Calculated properties

Calculations on one C atom replacing Si in the vicinity of the SiO$_2$/4H-SiC(11$\bar{2}$0) interface (2.1 Å into the amorphous SiO2 from interface 2, at a site bonded to 4 O) with HISS (remark: one site in one model; shallow levels aren't counted; includes a wider rearrangement of the stack; its rebonding leaves an atom further out short of a bond; involves a charge that breaks a bond of the interface's own; its depth differs with its charge) yield a q(E$_F$ = E$_{VBM}$), 4H-SiC of 2 e and a stable charge q for a Fermi energy at the 4H-SiC conduction-band edge of -2 e.

With HISS, we obtain for interstitial carbon near the 4H-SiC(0001)/Al$_2$O$_3$ interface (1.7 Å into the 4H-SiC from interface 2, the C face, (000-1), of 4H-SiC against Al2O3, bonded to 2 C at charge +2, bonded to 2 C + 1 Si at charge -2) (remark: one site in one model; shallow levels aren't counted; includes a wider rearrangement of the stack; the defect moves or rebonds away from this site) a q(E$_F$ = E$_{VBM}$), 4H-SiC of 2 e and a stable charge q for a Fermi energy at the 4H-SiC conduction-band edge of -2 e.